rev-vdW-DF2 predicts that the band of the symmetric C-H stretch of CH3 bonded to C (one mode per cell) at the reacting site after the step O-H* + Si(nPr)Cl3 → O-Si(nPr)Cl2* + HCl on amorphous SiO₂ surface model (OH coverage = 4.1 nm⁻²) (lateral cell size 1.5 nm²) (remark: one small patch, and a learned potential made the glass; the product may have lower forms) has an average bond length for the stretching mode of 1.102 Å.
HSE06 on r²SCAN+rVV10 geometries predicts that non-polar orthorhombic (Pbcn) HfO2 with Si on 6.25% of the cation sites, with the dopants filling adjacent cation planes in turn, normal to the polar phase's b axis (stress-free, Hf30Si2O64 cell) (remark: not checked against measurements) has an E − E_Pca2_1 of -17.9 meV per formula unit.